First-principles data

NaLiTe [P4/nmm, tetragonal] by sX-LDA => average electron effective mass 0.20 mₑ
Cs2GeCl4Br2 [I4/mmm, tetragonal] by AM05 => average electron effective mass 0.61 mₑ